Calculated properties

GGA-PBEsol predicts that Y3In3Se2S4 (No. 1) has a mean distance from S to its 3 nearest neighbours of 2.713 Å.